Computed values

Within r²SCAN, BaPdO3 [C2/m] is found to have a CBM effective mass of 1.60 m_0.
Nb3BrCl7 [Cm] was studied in r²SCAN+rVV10, where its CBM effective mass equals 5.60 m_0.
Ba2NbO3N [Immm] was studied in r²SCAN, where its CBM effective mass equals 0.29 m_0.
Within r²SCAN+U+rVV10, TlMn2SbCl8 [C2/m] is found to have a CBM effective mass of 0.97 m_0.
Within r²SCAN+U, inverse spinel MgFe2O4 [P4122] is found to have a CBM effective mass of 5.90 m_0.
Rb2Li2SiO4 [P-1] was studied in r²SCAN, where its CBM effective mass equals 0.47 m_0.
Mn4(PO4)3 [Cc] was studied in r²SCAN+U, where its CBM effective mass equals 1.80 m_0.
SmDy3S6 [P21/m] was studied in r²SCAN, where its CBM effective mass equals 0.74 m_0.